Calculations on Ni5Pd4 [No. 139] with r2SCAN yield an enthalpy of formation of 0.02 eV atom⁻¹.

Calculations on Sc3Sb2S [No. 164] with r2SCAN yield an enthalpy of formation of -1.40 eV atom⁻¹.

Calculations on huntite-type praseodymium aluminum borate with r2SCAN yield an enthalpy of formation of -3.06 eV atom⁻¹.

Calculations on Ba2Au5Zn3 [No. 72] with r2SCAN yield an enthalpy of formation of -0.57 eV atom⁻¹.

Calculations on Zr3GaO [No. 63] with r2SCAN yield an enthalpy of formation of -1.50 eV atom⁻¹.

With r2SCAN, we obtain for CaZn2N2 [No. 164] an enthalpy of formation of -0.55 eV atom⁻¹.

With r2SCAN, we obtain for Hf2PdSb3 [No. 115] an enthalpy of formation of -0.54 eV atom⁻¹.

Calculations on stannite Cu2CdGeTe4 with r2SCAN+rVV10 yield an enthalpy of formation of -0.20 eV atom⁻¹.

Calculations on Sc2Ni2Zn [No. 127] with r2SCAN yield an enthalpy of formation of -0.43 eV atom⁻¹.

Calculations on ScSb3Te6 [No. 166] with r2SCAN+rVV10 yield an enthalpy of formation of -0.45 eV atom⁻¹.

Calculations on olivine-type Lu2ZnS4 with HSE06 yield an enthalpy of formation of -1.87 eV atom⁻¹.

With r2SCAN, we obtain for TaNb2In [No. 65] an enthalpy of formation of -0.02 eV atom⁻¹.